Calculated properties

## C at the Σ7 (321) symmetric tilt boundary with a [-111] tilt axis in bcc molybdenum, interstitial impurity, 5.38 impurity atoms per nm²
LAK + Landauer transport results
remark: the same calculation in r2SCAN missed its lab check on pure metals' clean boundaries; the solute changed the boundary's structure; may not be converged
change in specific resistance relative to the clean grain boundary: 0.195 fΩ m²
specific resistance: 0.997 fΩ m²
average probability of electron reflection: 53.4 %
Landauer conductance per unit area: 0.5352 ×10¹⁵ S/m²

## O at the Σ11 (113)[1-10] symmetric tilt grain boundary in fcc Cu, interstitial, 3.14 solute atoms per nm²
r2SCAN + Landauer transport results
remark: this method missed its lab check on pure metals' clean boundaries; may not be converged
change in specific resistance relative to the clean grain boundary: 0.298 fΩ m²
specific resistance: 0.363 fΩ m²
average probability of electron reflection: 29.2 %
Landauer conductance per unit area: 0.8025 ×10¹⁵ S/m²